Simulation summary

Task: estimate the rev-vdW-DF2 result for an adlayer of atomic P on Al/Cu-terminated θ-CuAl2(101) (1.41 nm² cell) (remark: not checked against measurements).
Answer: average formation energy per adsorbate at a coverage of 0.7 nm⁻², relative to gas-phase PH<sub>3</sub> and H<sub>2</sub> -0.80 eV, average formation energy per adsorbate at a coverage of 2.1 nm⁻², relative to gas-phase PH<sub>3</sub> and H<sub>2</sub> -0.95 eV and average formation energy per adsorbate at a coverage of 4.3 nm⁻², relative to gas-phase PH<sub>3</sub> and H<sub>2</sub> -0.94 eV